{"formula": "Ag5PdSn2", "sg": "Pm", "xc": "r2SCAN meta-GGA", "electronic density of states near the Fermi level (within about 0.2 eV) [states/eV per atom]": 0.297}
{"formula": "cobalt nickel silicide CoNi3Si4", "sg": "Pm", "xc": "DFT (PBE)", "shortest Ni–neighbor distance in the first coordination shell [Å]": 2.276, "longest Ni bond length in the first coordination shell [Å]": 2.723}
{"formula": "W3GeSi5", "sg": "Cm", "case": "under biaxial strain of +3.6% in the (001) plane", "xc": "DFT (PBEsol)", "lattice parameter along the a axis [Å]": 8.817, "lattice parameter b [Å]": 3.336, "unit cell dimension c [Å]": 9.573, "density ρ [g/cm^3]": 9.809, "average nearest-neighbor distance ⟨d_NN⟩ [Å]": 2.628, "shortest Si–neighbor distance in the first coordination shell [Å]": 2.609}
{"formula": "CdO", "sg": "Fm-3m", "case": "on the lattice of CaO", "xc": "DFT (PBEsol)", "remark": "doubtful", "electronic density of states near the Fermi level (within about 0.2 eV) [states/eV per atom]": 0.053}
{"formula": "ZrTi4N5", "sg": "I4/m", "case": "-2.4% uniaxial strain along [100]", "xc": "DFT (PBE)", "mean atomic volume [Å3/atom]": 10}
{"formula": "ordered W0.5Mo0.5O3", "sg": "Cmmm", "case": "under 10 GPa", "xc": "DFT (PBEsol)", "mean atomic volume [Å3/atom]": 14}
{"formula": "AlB2-type YB2", "case": "under biaxial strain of -1% in the (0001) plane", "xc": "DFT (PBE)", "electronic density of states near the Fermi level (within about 0.2 eV) [states/eV per atom]": 0.334, "mean Fermi speed [10⁵ m/s]": 6.011, "E_strain [meV/atom]": 3.110, "average of the two in-plane principal stresses (tension taken as positive) [GPa]": -3.864}
{"formula": "Mg2GeSiN4", "sg": "Pc", "case": "applied [100]–[010] shear of +4.5%", "xc": "HSEsol", "calculated energy band gap [eV]": 4.8}
{"formula": "ordered In0.5Al0.5Sb", "sg": "P-4m2", "case": "+2.4% strain along the [001] axis, no transverse cell relaxation", "xc": "PBE0", "calculated energy band gap [eV]": 1.7}
{"formula": "neodymium iridium germanide NdIrGe3", "sg": "I4mm", "xc": "PET-OMat-S (machine-learned potential)", "C44 [GPa]": 35.15, "Poisson's ratio ν_H in the Hill approximation": 0.326, "v_L (polycrystal) [km/s]": 4.025, "transverse acoustic velocity v_T in polycrystalline form [km/s]": 2.044, "θ_D from elastic constants [K]": 251.0}
{"formula": "ordered Sn0.5Ge1.5Pb", "sg": "I-4m2", "xc": "PBE+D3(BJ)", "electronic density of states near the Fermi level (within about 0.2 eV) [states/eV per atom]": 0.159}
{"formula": "BaCaF2Cl2", "sg": "P4mm", "xc": "DFT-LDA", "θ_D from elastic constants [K]": 314.1}